First-principles data

PBEsol predicts that Hf3Pd2Al3 (P-62m, No. 189) has a formation energy from the elements of -0.55 eV per atom.

MS0 gives La5As4Bi (R-3m, No. 166) (remark: doubtful: it includes the strain energy of another functional's geometry) a formation energy from the elements of -1.55 eV per atom.

MS0 predicts that W2Ir3Co3 (P-6m2, No. 187) (remark: doubtful: it includes the strain energy of another functional's geometry) has a formation energy from the elements of -0.25 eV per atom.

PBEsol predicts that Ba2GeS3 (C2/c, No. 15) has a formation energy from the elements of -1.46 eV per atom.

RPA@r2SCAN gives InAl2N2P (P3m1, No. 156) a formation energy from the elements of -0.58 eV per atom.

LAK predicts that FrRb2NbTe4 (I-42m) (remark: doubtful: it includes the strain energy of another functional's geometry) has a formation energy from the elements of -0.93 eV per atom.

LAK gives ordered In0.2Al0.8As0.2P0.2Sb0.6 (P1, No. 1) (P1-ordered, unlike-pair fraction 80%) (remark: doubtful: it includes the strain energy of another functional's geometry) a formation energy from the elements of -0.34 eV per atom.

r²SCAN gives CuGeO3 (R3c, No. 161) a formation energy from the elements of -1.28 eV per atom.

PBEsol predicts that Nb2Co7 (C2/m, No. 12) has a formation energy from the elements of -0.14 eV per atom.

PBEsol gives Fe2CoNiGe8 (Immm, No. 71) a formation energy from the elements of -0.10 eV per atom.

PBEsol predicts that Ni2Ag3 (I4/mmm, No. 139) has a formation energy from the elements of 0.13 eV per atom.

HSE06 predicts that InGa2BP4 (R3m, No. 160) has a formation energy from the elements of -0.20 eV per atom.

r²SCAN predicts that ZrPtSi (Pnma, No. 62) has a formation energy from the elements of -1.24 eV per atom.

SCAN gives Nb2SnMoSe8 (Pmm2) (remark: doubtful: it includes the strain energy of another functional's geometry) a formation energy from the elements of -0.55 eV per atom.

WC gives PtCu6In (P-6m2) (remark: doubtful: it includes the strain energy of another functional's geometry) a formation energy from the elements of -0.02 eV per atom.

r2SCAN+D3(BJ) predicts that ordered Bi2Se0.5S0.5Te2 (C2/m, No. 12) (C2/m-ordered, unlike-pair fraction 100%) has a formation energy from the elements of -0.30 eV per atom.

r2SCAN+rVV10 gives Hf2AlO (P63/mmc) a formation energy from the elements of -1.46 eV per atom.

LDA predicts that Tl3AsSeS2 (Cm, No. 8) has a formation energy from the elements of -0.30 eV per atom.

PET-MAD-S 1.6 (machine-learned potential) gives In4BPAs4 (Imm2, No. 44) a formation energy from the elements of -0.12 eV per atom.

LDA gives In6NPAs4 (Pm, No. 6) a formation energy from the elements of -0.13 eV per atom.

LAK predicts that MgGa2Se4 (R3m) (remark: doubtful: it includes the strain energy of another functional's geometry) has a formation energy from the elements of -0.74 eV per atom.

PET-OMat-S (machine-learned potential) predicts that Fe2PtMn3Ni2 (R3m, No. 160) has a formation energy from the elements of 0.04 eV per atom.

PBEsol predicts that Lu4PdPtAl2 (Pmm2, No. 25) has a formation energy from the elements of -0.70 eV per atom.

PET-OMat-S (machine-learned potential) gives B4P3As (P3m1, No. 156) a formation energy from the elements of -0.29 eV per atom.